DFT results

With HISS, we obtain for interstitial O near the interface of Al2O3 on GaN(0001) (5.9 Å into the GaN from interface 1, the Ga face, (0001), of GaN against Al2O3, bonded to 4 Ga at charge +2, bonded to 3 Ga + 1 N at charge 0) (remark: one site in one model; includes a wider rearrangement of the stack; the defect moves or rebonds away from this site; the same calculation in HSE06 missed its lab check) an ε(+2/+1) − E$_{VBM}$, GaN of 1.89 eV and an ε(+1/0) − E$_{VBM}$, GaN of 1.93 eV.
Calculations on vacant O site near the boundary between SiO$_{2}$ and GaN(1$\bar{1}$00) (0.7 Å from interface 1 on the amorphous SiO$_{2}$ side) with TASK (remark: one site in one model; one charge is only metastable; the same calculation in HSE06 missed its lab check) yield an ε(+2/+1) − E$_{VBM}$, GaN of -0.08 eV.